RPBE//rev-vdW-DF2 predicts that the reaction MoO2(acac)2* → MoO2(CH3C(O)CHC(CH2)O)(acac)* + H* on Mo(111) (acac: acetylacetonate) (remark: this method puts whole depositions too far uphill) has a reaction energy at infinite separation of the adsorbed species of -0.53 eV.

ωB97M-V//r2SCAN+rVV10 gives the reaction O-H* + O-Mn(iPr-amd)* → (O)2Mn* + HiPr-amd (later ligand exchange; following O-H* + Mn(iPr-amd)2 → O-Mn(iPr-amd)* + HiPr-amd; the grafted Mn is bonded to one O and one OH of the surface; iPr-amd = N,N'-diisopropylacetamidinato) on OH-covered a-SiO2 with 4.1 OH nm⁻² (1.45 nm² slab cell) (remark: not checked against measurements; one patch of a glass that a learned potential made) a ΔEr at the best site identified, products at infinite separation of 1.05 eV.

rev-vdW-DF2 predicts that the reaction IrO(MeCp)* → IrO* + (MeCp)* on Ir(100) (remark: this method puts whole depositions too far uphill; an adsorbate's ring lies on the surface, and has nearly left its metal) has a reaction energy at infinite separation of the adsorbed species of -1.31 eV.

optB88-vdW//rev-vdW-DF2 predicts that the reaction Hf(N(CH3)2)(NH3)(Cp)* → Hf(NH3)(Cp)* + N(CH3)2* on Hf/N-terminated HfN(100) (remark: this method puts whole depositions too far uphill) has a reaction energy at infinite separation of the adsorbed species of 0.48 eV.

optB88-vdW//rev-vdW-DF2 predicts that CCO(ads) → C2(ads) + O(ads) on Rh(111) at a CHC precoverage of 3.0 nm⁻² (simulation cell of 1.01 nm² in the surface plane) (remark: not checked against measurements) has a reaction energy at infinite separation of the adsorbed species of 1.27 eV.

rev-vdW-DF2 gives the reaction RuO3(OH)* → RuO4* + H* on Al/Ru-terminated RuAl(110) (remark: this method puts whole depositions too far uphill) a reaction energy at infinite separation of the adsorbed species of -0.68 eV.

rev-vdW-DF2 gives Ni–I bond cleavage in adsorbed NiI, leaving Ni* and I*, on Ni2Al3(10-11) with Al termination (remark: this method puts whole depositions too far uphill) a reaction energy at infinite separation of the adsorbed species of 0.26 eV.

RPBE//rev-vdW-DF2 predicts that dissociation of adsorbed Al(CH3)2ClF into Al(CH3)2F* and Cl* on Al-terminated ZrAl3(110) (D0₂₃ structure) (remark: this method puts whole depositions too far uphill) has a reaction energy at infinite separation of the adsorbed species of 0.04 eV.